Calculated properties

Calculations on the point defect Zr_Tm in pyrochlore Tm2Ti2O7 with HSE06 (remark: 4f levels left out) yield an E(0/1+) - E_VBM of 3.72 eV, an E_CBM - E(0/1+) of 0.69 eV, an E(1−/0) - E_VBM of 3.81 eV and an E_CBM - E(1−/0) of 0.60 eV.
With HSE06, we obtain for the point defect Te_Bi in Ba2MgBi2 (space group Cmc2_1, #36) (Wyckoff position 4a (0, 0.44, 0.79)) (remark: further charges may be stable) an E(0/1+) - E_VBM of 0.95 eV and an E_CBM - E(0/1+) of 0.00 eV.
Calculations on Ho on the Na site in double perovskite ErNaCs2Cl6 with HSE06 (remark: 4f levels left out) yield an E(1+/2+) - E_VBM of 4.99 eV, an E_CBM - E(1+/2+) of 1.72 eV, an E(0/1+) - E_VBM of 5.88 eV, an E_CBM - E(0/1+) of 0.83 eV, an E(1−/0) - E_VBM of 6.44 eV and an E_CBM - E(1−/0) of 0.27 eV.
Calculations on the point defect Co_Nb in BaNb2O6 (space group Pbam, #55) with HSE06 yield an E(3−/2−) - E_VBM of 2.05 eV and an E_CBM - E(3−/2−) of 2.03 eV.
With HSE06, we obtain for the point defect v_Se in MgHgSe2 (space group Cm, #8) (Wyckoff position 2a (0.31, 0, 0.44)) (remark: further charges may be stable) an E(0/2+) - E_VBM of 1.12 eV and an E_CBM - E(0/2+) of 0.38 eV.
With DD-RSH-CAM, we obtain for the point defect Si_N in anti-bixbyite Mg3N2 (Wyckoff position 8a (0, 0, 0)) (remark: further charges may be stable) an E(0/3+) - E_VBM of 2.16 eV, an E_CBM - E(0/3+) of 1.19 eV, an E(1−/0) - E_VBM of 2.50 eV and an E_CBM - E(1−/0) of 0.85 eV.
Calculations on C on O's site next to interstitial F in α-quartz SiO2 (space group P3221) with PBE0 (remark: C_O–F_i can rearrange into a lower defect) yield an E(0/1+) - E_VBM of 2.76 eV and an E(1−/0) - E_VBM of 5.98 eV.
Calculations on the point defect Sb_Ge in Li2CaGeO4 (space group I-42m, #121) with r2SCAN with HSE06 band edges yield an E(1−/1+) - E_VBM of 4.17 eV and an E_CBM - E(1−/1+) of 2.01 eV.
Calculations on the point defect Cr_Cu in Cu3Ga3SiSe8 (space group P-4, #81) (Wyckoff position 1a (0, 0, 0)) with r2SCAN with HSE06 band edges yield an E(0/1+) - E_VBM of 0.93 eV and an E_CBM - E(0/1+) of 1.05 eV.
With r2SCAN with HSE06 band edges, we obtain for the point defect Sr_Ag in AgNb3O8 (space group Ibam, #72) (remark: further charges may be stable) an E(0/1+) - E_VBM of 3.03 eV and an E_CBM - E(0/1+) of 0.01 eV.
Calculations on the point defect v_Ti in PbTi3O7 (space group P2_1/m, #11) (2e Wyckoff site, (x, y, z) = (0.25, 0.25, 0.66)) with r2SCAN with HSE06 band edges (remark: further charges may be stable) yield an E(0/2+) - E_VBM of 0.41 eV, an E_CBM - E(0/2+) of 2.91 eV, an E(2−/0) - E_VBM of 0.55 eV, an E_CBM - E(2−/0) of 2.77 eV, an E(4−/2−) - E_VBM of 0.86 eV and an E_CBM - E(4−/2−) of 2.45 eV.
With PBE0, we obtain for the Ca_Hf-Sr_Hf complex in monoclinic HfO2 (space group P2_1/c, #14) (remark: the host may rearrange around Ca_Hf–Sr_Hf(0); the host may rearrange around Ca_Hf–Sr_Hf(-1)) an E(1−/0) - E_VBM of 1.18 eV.